scalar-relativistic Hartree-Fock gives a pair of neutral As and Pt atoms in vacuum (lowest electronic state found, relative to the separated-atom limit) (remark: not checked against measurements; lacks spin-orbit coupling, which matters here) an interaction energy (1.8 Å apart) of 3.246 eV and an interaction energy (2 Å apart) of 0.519 eV.
LDA on r2SCAN+rVV10 geometries gives a T-phase (P42/nmc) ZrO2 (101) film with 5 layers of metal ions and vacuum on both sides (2 oxygen per 45 Å² of each face exchanged for 2 fluorine apiece, indices for lattice parameters 3.6, 3.6 and 5.2 Å) (remark: not checked against measurements) a surface energy (mean of both faces, relative to the crystal and free HF and H2O at 0 K) of -0.14 J/m2, an energy relative to the bulk monoclinic (P21/c) phase and free HF and H2O at 0 K of 15.3 meV per cation, an energy of the crystal that it was cut from relative to the bulk monoclinic (P21/c) phase of 54.7 meV per cation, an energy change from the bare film (per O replaced by 2 F, taking up HF and giving off H2O, negative if favorable) of -2.199 eV and a magnitude of the difference between its faces' vacuum levels of 0.00 eV.
LAK on r2SCAN geometries predicts that a Ga atom (bonded to 4 O; 3.51 Å from the defect) at an O vacancy holding two H (charge +2; as one H on metal and a hydroxyl; the missing O was bonded to 1 In, 1 Ga and 1 Zn; nearest metals Zn at 1.9 Å, In at 2.1 Å, Ga at 2.7 Å, Zn at 3.4 Å and Zn at 3.4 Å) in low-density a-InGaZnO4 model with ρ = 5.53 g·cm⁻³ (remark: such values missed their lab check; a learned potential made the glass) has a quadrupole coupling C_Q of ⁷¹Ga of -28.4 MHz.
rev-vdW-DF2 gives CH2NCH2* on Cu(111) a net Bader charge on the adsorbate of -0.36 e, a work function change on adsorption (one adsorbate per 0.9 nm²) of -0.56 eV and a highest harmonic wavenumber of the adsorbate of 3059 cm-1.